| Crystal | Space group | Theory | Remark | Maximum zone-center phonon frequency (no LO-TO splitting) [cm-1] |
|---|---|---|---|---|
| Cu1 Mo2 Nb1 | P4/mmm, #123 | HSE06 | without LO-TO splitting | 267 |
| Ga3 P1 Sb2 | P3m1, #156 | PET-OMat-S+D3(BJ) (machine-learned potential) | without LO-TO splitting | 346 |
| L12 Au₃Ni | Pm3̄m, #221 | PBEsol | without LO-TO splitting | 178 |
| ordered InAl₀.₅Ga₀.₅Se₃ | P1, #1 | r2SCAN | without LO-TO splitting | 392 |